DFT results

- the gas-phase protolysis ReF6 + HCl → ReClF5 + HF: ωB97X-D3(BJ) r_Re–Cl (new bond in product 1) 2.24 Å, Mayer bond order of the new Re-Cl bond in the first product 1.22, net atomic charge of Re in the first product by Hirshfeld partitioning 0.84 e, H–F internuclear separation for the new bond in the second-listed product 0.93 Å, Mayer bond order (MBO) of the newly formed H–F bond in the second product 0.97